First-principles data

Within DD-PBE0 on HSE06 geometries, the complex formed by a C antisite on the Si site and a substitutional N impurity at the C site (C_{Si}–N_{C}) in zinc blende silicon carbide (3C polytype, charge 0, spin 1/2, about C3v symmetry, nucleus: C with 3 C at 1.56 Å, part of the defect and with the most spin) is found to have an isotropic ¹³C hyperfine coupling a of 63.8 MHz, an axial ¹³C hyperfine coupling b (A∥ = a + 2b) of 40.6 MHz and a net spin on the atom (in its Voronoi cell) of 0.381 electrons.